Calculated properties

r2SCAN run on orthorhombic RhYC2 (space group Amm2, No. 38) finished: colour CIELAB (L*) = 68, colour CIELAB (a*) = 3, colour CIELAB (b*) = 4, colour CIELAB (C*) = 5
r2SCAN run on hexagonal AuCuIrMg3Y3 (space group P-6, No. 174) finished: colour CIELAB (L*) = 82, colour CIELAB (a*) = 1, colour CIELAB (b*) = 4, colour CIELAB (C*) = 4
r2SCAN run on tetragonal Pd12Sr (space group I4/mmm, No. 139) finished: colour CIELAB (L*) = 82, colour CIELAB (a*) = -1, colour CIELAB (b*) = 2, colour CIELAB (C*) = 2
r2SCAN run on tetragonal IrYP (space group I41md, No. 109) finished: colour CIELAB (L*) = 74, colour CIELAB (a*) = -3, colour CIELAB (b*) = 2, colour CIELAB (C*) = 3
r2SCAN run on rhombohedral ScY2 (space group R3m, No. 160) finished: colour CIELAB (L*) = 79, colour CIELAB (a*) = 0.00, colour CIELAB (b*) = 2, colour CIELAB (C*) = 2
r2SCAN run on hexagonal GaRhTa (space group P-6m2, No. 187) finished: colour CIELAB (L*) = 79, colour CIELAB (a*) = 0.00, colour CIELAB (b*) = -1, colour CIELAB (C*) = 1
r2SCAN run on CaPt2Zn4 (space group P42/mnm) finished: colour CIELAB (L*) = 82, colour CIELAB (a*) = -1, colour CIELAB (b*) = 10, colour CIELAB (C*) = 10
r2SCAN run on hexagonal AlNi3CaB (space group P6/mmm, No. 191) finished: colour CIELAB (L*) = 78, colour CIELAB (a*) = -1, colour CIELAB (b*) = 13, colour CIELAB (C*) = 13